SOGGA run on cyclodecasulfur (S) finished: theoretical lowest direct bandgap = 1.990 eV
r²SCAN run on trigonal LaAgSeSO8 (No. 156), under biaxial strain of +2.4% in the (0001) plane, other dimensions fixed finished: strain energy Es = 6.490 meV per atom, mean in-plane stress σ∥ (positive = tensile) = 2.978 GPa